Simulation summary

At the scalar-relativistic r2SCAN level, an isolated pair of neutral Al and I atoms (lowest electronic state found, relative to the separate atoms) (remark: not checked against measurements) shows an interaction energy (1.2 Å apart) of 57.39 eV, an interaction energy (1.3 Å apart) of 39.76 eV, an interaction energy (1.4 Å apart) of 27.07 eV, an interaction energy (1.5 Å apart) of 17.79 eV, an interaction energy (1.6 Å apart) of 11.03 eV and an interaction energy (1.8 Å apart) of 2.716 eV. At the PBE0-D3(BJ)//ωB97X-D3(BJ) level, the gas-phase ion-pair formation e⁻ + GeHCl → GeCl⁺ + H⁻ + e⁻ (remark: not checked against measurements) shows a thermochemical threshold energy at 0 K of 9.52 eV. According to ωB97M-V without VV10//ωB97X-D3(BJ), gaseous NBr3 (name: nitrogen tribromide) has a dipole moment of 0.59 D and a mean static electronic polarizability of 11.6 Å³. According to B2GP-PLYP-D3(BJ)//ωB97X-D3(BJ), the gas-phase ion-pair formation e⁻ + HfCpCl3 → HfCl3⁺ + Cp⁻ + e⁻ (remark: not checked against measurements) has a thermochemical threshold energy at 0 K of 10.61 eV. At the r2SCAN level, the Σ3 (111)[1-10] symmetric tilt grain boundary in bcc Mo (pulled along its normal at 0 K with the lateral lattice held, 30-site bicrystal 4.5 Å across at its narrowest with boundaries 14 Å apart, 450 eV cutoff, strain counted from the clean bicrystal's length) shows a distance between the Mo-Mo neighbours that the load stretches most (at the highest stress) of 3.70 Å, a radius of the largest void, to the nearest nucleus (at the highest stress) of 2.5 Å and a largest lateral slip between neighbouring atoms (at the highest stress) of 0.3 Å. According to ωB97M(2)//PBE0-D3(BJ), the gas-phase reaction BCl3(SMe2) → BCl3 + Me2S (remark: this method missed its lab check) has a bond dissociation enthalpy at 298 K of 64.9 kJ/mol. According to r2SCAN+rVV10, one CH4 molecule in a-SiCN:H with 39 at.% H (modeled as Si36N22C28H54) (diffusion bottleneck in a single cell, its center 1.97 Å from the closest atom of the guest-free glass, closest contact d(H···H) = 1.70 Å) (remark: the glass is a bond-switching model) has a length of the hop over the barrier of 5.7 Å, a largest net move of an atom of the glass in the hop over the barrier of 2.0 Å, a barrier of that single hop from its shallower side (at coarser settings) of 0.81 eV and a barrier of that single hop from its deeper side (at coarser settings) of 0.89 eV. According to PBE0-D3(BJ)/SMD//B3LYP-D4, aqueous Si–N bond cleavage in Si(NHSiH3)2(NH2)-NH2 (Si3N4 cluster model) by H2O with the assistance of H3PO4 (associative pathway, 3 additional explicit waters, etchant concentration 1 mol/L) (remark: this method missed its lab check) has a Gibbs energy of the reactant complex relative to the separated reactants (25 °C) of -12.8 kJ/mol, a Gibbs energy of the first transition state relative to the separated reactants (Si-O forms, 25 °C) of 11.9 kJ/mol, a Gibbs energy of the first intermediate relative to the separated reactants (adduct, 25 °C) of -32.5 kJ/mol, a Gibbs energy of the second transition state relative to the separated reactants (2 H transfers, 25 °C) of -23.6 kJ/mol, a Gibbs energy of the second intermediate relative to the separated reactants (adduct, 25 °C) of -54.7 kJ/mol and a Gibbs energy of the third transition state relative to the separated reactants (Si-O forms, 25 °C) of -13.1 kJ/mol. According to ωB97X-D3(BJ), gaseous CrBr⁻ (septet, anion of: chromium monobromide) (remark: a ground state's spin is unsure) has a Cr-Br distance of 2.559 Å. According to r2SCAN, oxygen vacancy in Mo(110)/a-Al2O3/Mo(110) stack (interface #2, 5.7 Å from the electrode's outermost atomic layer, in amorphous Al2O3, CN = 2 (Al), 8.9×10¹³/cm²) (remark: one site in one model) has a charge state at the electrode's Fermi level of 0.00 e, a number of Bader electrons that the electrode gains from the defect of 0.00 and a shortest distance across the vacancy, Al-Al of 2.73 Å. At the LAK on r2SCAN geometries level, a Ga atom (bonded to 4 O at 1.80 to 1.89 Å) (the higher in coupling of 2 such) in non-crystalline In–Ga–Zn oxide with [In]:[Ga]:[Zn] = 1:3:6 (pristine structure from quench run 2) (remark: such values missed their lab check; a learned potential made the glass) shows a quadrupole coupling C_Q of ⁷¹Ga of 22.7 MHz. According to transition-state theory on r2SCAN+rVV10 (no better than guessing on published processes), the initial uptake of tricarbonyl(trimethylenemethane)ruthenium after the inhibitor benzenethiol (100 Pa; a full layer wherever it stays) on bare TiN(100) substrate compared with an amorphous Si3N4 substrate exposing 4.3 NH2 and 4.3 NH sites per nm² (precursor gas at 10 Pa) (remark: this method missed its lab check on sticking probabilities; first steps on ideal surfaces, not a film's selectivity; one patch of a glass that a learned potential made; the limits are for a further step that takes 1 s or no time; the slab has a lower form; this approach missed its lab check on selectivity; uptake on TiN(100) is rough) has a lower limit of log10 of the uptake rate on TiN(100) over that on Si3N4 (150 °C) of -8.5, a lower limit of log10 of the uptake rate on TiN(100) over that on Si3N4 (250 °C) of -7.2, a lower limit of log10 of the uptake rate on TiN(100) over that on Si3N4 (350 °C) of -6.4, a upper limit of log10 of the uptake rate on TiN(100) over that on Si3N4 (150 °C) of -2.0, a upper limit of log10 of the uptake rate on TiN(100) over that on Si3N4 (250 °C) of -0.2 and a upper limit of log10 of the uptake rate on TiN(100) over that on Si3N4 (350 °C) of -0.5. At the LAK on r2SCAN geometries level, an O atom (bonded to 1 In, 1 Ga and 2 Zn; to 1 In, 1 Ga and 1 Zn without the defect; 2.77 Å from the defect) at an O vacancy holding two H (charge +2; as one H on metal and a hydroxyl; the missing O was bonded to 1 In and 3 Zn; nearest metals Zn at 1.9 Å, Zn at 2.0 Å, Zn at 2.4 Å, In at 2.6 Å and Ga at 3.1 Å) in non-crystalline In–Ga–Zn oxide with [In]:[Ga]:[Zn] = 1:1:4 (remark: such values missed their lab check; a learned potential made the glass) shows a quadrupole coupling C_Q of ¹⁷O of -2.62 MHz. At the r2SCAN with HSE06 band edges level, the point defect Pt_i in B-tantalum(V) oxide (C2/c, no. 15) (remark: a lower state may be missing; such peaks were too low in GaN) shows an emission peak if radiative (hole capture at charge +2) of 1.13 eV. According to scalar-relativistic LDA, a single gas-phase pair of neutral Na and Ru atoms (lowest electronic state found, relative to the separated-atom limit) (remark: not checked against measurements) has an interaction energy (1.1 Å apart) of 50.76 eV, an interaction energy (1.2 Å apart) of 32.29 eV, an interaction energy (1.3 Å apart) of 20.11 eV, an interaction energy (1.4 Å apart) of 12.46 eV, an interaction energy (1.5 Å apart) of 7.771 eV and an interaction energy (1.6 Å apart) of 4.915 eV. According to r2SCAN, the point defect V_O in quartz (silicon(IV) oxide) (P3_221, no. 154) (total magnetic moment 0 μB for q = 0 and 1 μB for q = -1) (remark: the same atoms are lower as another defect; one charge would lose its carrier to a band) has a mass-weighted displacement ΔQ between the charge states (0/-1) of 4.39 amu^½ Å and a largest displacement of an atom between the charge states (0/-1) of 0.51 Å. According to RPBE//rev-vdW-DF2, the reaction SiF3N(CH3)2* → SiF2N(CH3)2* + F* on Si-terminated MnP-type RhSi(011) (axes b < a < c) (remark: the saddle is mainly another motion than the bond's breaking; the reactant is unbound in this method, so this means little) has an activation barrier from the adsorbed reactant of 0.41 eV. At the ωB97X-D3(BJ) level, gaseous Sn(allyl)Me3 (name: (allyl)trimethyltin) shows a zero-point energy of 4.867 eV. At the LAK on r2SCAN geometries level, a Ga atom (bonded to 4 O; 3.14 Å from the defect) at an O vacancy (charge +2; the missing O was bonded to 3 In and 1 Zn; nearest metals Zn at 1.7 Å, In at 2.2 Å, In at 2.3 Å, Ga at 3.1 Å and Ga at 3.3 Å) in amorphous InGaZnO4 (remark: such values missed their lab check; a learned potential made the glass; includes a lasting rearrangement of the glass) shows a quadrupole coupling C_Q of ⁷¹Ga of 10.4 MHz. At the r2SCAN level, interstitial F at the coincidence interface of NiAl(110) with bcc Ta(110) (most stable interstitial site, one solute atom per 0.70 nm², matched at 2:3 surface cells, rotated by 0°, Ta strained by 0.1% and 0.1%) (remark: not checked against measurements; an idealized interface, with no sites tried inside the Ta) shows a segregation energy from an interstitial site in bulk NiAl (negative if bound) of -2.55 eV. At the LAK on r2SCAN geometries level, an In atom (bonded to 6 O; 3.99 Å from the defect) at an O vacancy holding two H (charge +2; as one H on metal and a hydroxyl; the missing O was bonded to 2 In and 1 Ga; nearest metals Ga at 1.9 Å, In at 2.3 Å, In at 2.3 Å, Ga at 3.6 Å and In at 3.7 Å) in non-crystalline In-Ga oxide of metal composition In:Ga = 1:1 (remark: such values missed their lab check, which had only other elements; a learned potential made the glass; the sign means little, as η is near 1) shows a quadrupole coupling C_Q of ¹¹⁵In of 172 MHz. According to HSE06+rVV10 on r2SCAN+rVV10 geometries, Rh adatom on a free-standing 1H-MoSe2 monolayer containing a single top-layer Se vacancy (remark: not checked against measurements) has a barrier to pass through the sheet from where it lands (from above) of 3.40 eV and a barrier to pass through the sheet from where it lands (from below) of 1.23 eV. At the CCSD(T)//PBE0-D3(BJ) level, the gas-phase reaction TaF5 + NH3 → TaF4(NH2) + HF (remark: not checked against measurements) shows a reaction enthalpy at 298 K of 52.6 kJ/mol. According to ωB97X-D3(BJ), gaseous SnH2(OMe)2⁻ (doublet, anion of: dihydridodimethoxotin) has a Hirshfeld charge on the Sn atom of 0.22 e, a Hirshfeld charge on each lone H on the central Sn of -0.14 e, a Hirshfeld charge on each methoxo ligand of -0.47 e, a Hirshfeld spin population on the Sn atom of 0.61, a lowest Hirshfeld spin population on one lone H on the central Sn of 0.03 and a highest Hirshfeld spin population on one lone H on the central Sn of 0.04.